When C diffusion along the coincidence interface of Ru(0001) with Ta-terminated WC-type TaN(0001) (matched at 16:13 surface cells, rotated by 13.9°, TaN strained by 2.2% and 2.2%) is calculated with r2SCAN (remark: this method missed its lab check; an idealized interface), the excess energy of C on an interstitial site over the most favorable C configuration there is 0.00 eV.